Simulation summary

Crystal; Symmetry; System; Theory; Result
CrNb2; I4/mmm, no. 139; neutral oxygen interstitial defect (O_i), niobium-rich, 27 atoms/cell; PBEsol; defect formation energy -2.03 eV
ordered Mg0.5Hg0.25Zn0.25Te; P3m1, no. 156; (11-20) facet, thickness t = 11.2 Å; r²SCAN; ionization energy 5.57 eV